Computed values

## alpha-alumina, N-vacancy pair (N_O–Va_O), charge +2, spin 1/2, about C1 symmetry, nucleus: Al with 4 O at 1.75 to 1.96 Å and 1 N at 1.86 Å, 1.86 Å from the atom with the most spin
DD-PBE0 on HSE06 geometries results
net spin on the atom (in its Voronoi cell): -0.004 electrons